compound & space group & system & method & remark & result & measured \\
\hline
Ti5AlMo3Ni3 & Cmm2 & - & EAM (force field) & - & Voigt–Reuss–Hill shear modulus 53.17 GPa; modulus of elasticity (Hill average) 140.2 GPa; Γ-point frequency of the computational cell's topmost phonon branch 281.4 cm-1; Poisson's ratio (Hill) 0.319; longitudinal wave velocity of the polycrystalline aggregate 5.534 km s⁻¹; isotropic aggregate V_S 2.856 km s⁻¹ & - \\
Ir₂InPb & #123 & - & MACE-MPA-0 (machine-learned potential) & - & bulk modulus B_0 149 GPa & - \\
TaOsP & #189 & - & r2SCAN & - & D_calc 15.56 g cm⁻³; mean nearest-neighbor separation 2.415 Å; lattice parameter a 6.162 Å; unit-cell edge length c 3.915 Å; average Ta-site bond length (15 nearest neighbors) 2.915 Å & - \\
SrGdO₄ & #8 & at the lattice parameters of SrLaO₄ & MACE-MPA-0 (machine-learned potential) & without LO-TO splitting & highest-frequency Γ mode without LO–TO splitting 947 cm-1 & - \\
SrCuF₄ & #140 & - & SevenNet-l3i5 (machine-learned potential) & - & ΔH_f -2.8 eV/atom & - \\
MgCu₂S₂Se & #119 & - & PBEsol & without LO-TO splitting & highest-frequency Γ mode without LO–TO splitting 346 cm-1 & - \\
Heusler VRu₂Ga & - & - & r2SCAN & - & DOS within ~0.2 eV of E_F 0.139 states/eV per atom & - \\
Ba₂MnO₂Cl₂ & #139 & - & LDA+U & not the ground state & largest local spin magnetic moment μ_spin 4.531 μ_B & - \\
MnP-type PdSi & - & (100) in-plane biaxial strain of -2.4% & PET-OMat-S (machine-learned potential) & - & strain-induced change in total energy 10.91 meV per atom; avg. in-plane stress (+ = tension) -4.897 GPa & - \\
CdSO₄ & #63 & - & MN15-L & - & calculated band gap E_g 4.1 eV & - \\
YMn2O6 & P-31m & - & r2SCAN & - & isotropic aggregate V_S 3.716 km s⁻¹; Debye temperature derived from elastic moduli 554.9 K & - \\
InGaAs2 & P3m1 & - & r2SCAN & - & minimum optical phonon frequency ω_min at the Γ point (imaginary modes negative) 31.83 cm-1; κ_l,avg (300 K) 14.72 W/m·K; in-plane (⊥ c) lattice thermal conductivity at 300 K 16.72 W/m·K; average lattice thermal conductivity of the isotopically pure crystal at 300 K 14.83 W/m·K & In0.5Ga0.5As (alloy, F-43m): thermal conductivity = 0.05 W/(cm K), or 5 W/(m K) (polycrystal, lattice part, minimum of the alloy series) \\
Zr3C2P & P63/mmc & - & HSE06 & - & DOS within ~0.4 eV of E_F 0.207 states/eV per atom & - \\
Sn₃Se₄Te₂ & #164 & - & rVV10 & without LO-TO splitting & highest-frequency Γ mode without LO–TO splitting 206 cm-1 & - \\
TaNi₆Sn & #123 & (110) in-plane biaxial strain of +2% & HSE06 & - & volume per atom 13 Å^3/atom & - \\
Sr₂RuInO₆ & #225 & - & PBEsol & not the ground state; doubtful: the gap is so narrow that the bands may be inverted & orientationally averaged effective hole mass (harmonic average) 1.700 m_0 & - \\
Cs₂Mg₂Au₂SeS₃ & #8 & - & r2SCAN & - & ΔH_f -1.2 eV/atom & - \\
Cu2CdPbS2Se2 & C2 & on the lattice of Cu2CdGeS2Se2 & optB88-vdW & - & DOS within ~0.2 eV of E_F 0.140 states/eV per atom & - \\
HfMoCN & #174 & - & PBEsol & - & elastic stiffness constant C33 549.3 GPa; elastic stiffness constant C44 117.8 GPa; Poisson's ratio (Hill) 0.310; longitudinal wave velocity of the polycrystalline aggregate 6.218 km s⁻¹; isotropic aggregate V_S 3.262 km s⁻¹; Debye temperature derived from elastic moduli 478.3 K & - \\
Ta2NbSi2 & P4/mbm & - & HSE06 & - & DOS within ~0.4 eV of E_F 0.424 states/eV per atom; Γ-point frequency of the computational cell's topmost phonon branch 480.2 cm-1; ΔE_mix vs. P4/mbm Nb₃Si₂ and P4/mbm Ta₃Si₂ 15.33 meV per atom & - \\
α-Sn & #227 & - & MS0 & - & DOS within ~0.4 eV of E_F 0.083 states/eV per atom & - \\
Hf₄AsGaN₂ & #187 & - & r2SCAN & - & volume per atom 15 Å^3/atom & - \\
NbSn3S2Se6 & P3m1 & on the lattice of NbMo3S2Se6 & HSE06+D3(BJ) & - & calculated band gap E_g 0.0 eV & - \\
CrB3 & R-3m & - & HSE06 & doubtful: it includes the strain energy of another functional's geometry & ΔH_f 0.0 eV/atom & - \\